First-principles data

Calculations on a surface Cu atom (bonded to 8 Cu, and to 2 C of the adsorbate; 0.2 Å above the adsorbate-free surface's top heavy atom) beside intact adsorbed hexafluoroacetylacetone (enol) on clean Cu(100) surface (surface concentration Γ = 0.99 nm⁻²) with r2SCAN ΔSCF on r2SCAN+rVV10 geometries (remark: its lab check passed, but had no case like this) yield a BE(Cu 2p3/2) relative to the Fermi edge with single-line experimental calibration of 932.72 eV, a XPS chemical shift of Cu 2p3/2 from the substrate component of -0.09 eV, a Cu 2p3/2 initial-state shift vs. the substrate line of -0.23 eV and a final-state contribution to the Cu 2p3/2 core-level shift relative to the substrate peak of 0.14 eV.